Calculated properties

compound & system & method & remark & outward kinetic energy of escaped fluorine (estimated, 9.549 eV recoil) [eV] & outward kinetic energy of escaped fluorine (estimated, 10.2 eV recoil) [eV] & outward kinetic energy of escaped fluorine (estimated, 12.45 eV recoil) [eV] \\
\hline
fluorinated α-Al$_2$O$_3$ (0001) surface bearing 15.3 bridging F atoms/nm² & recoil ejection of F from the surface, outermost F atom held by 2 F-Al bonds to the surface, recoil direction 25° from the outward normal with random open azimuth, 1.37 nm² cell, 0 K & r²SCAN molecular dynamics & not checked against measurements & 0.25 & 0.73 & 2.60 \\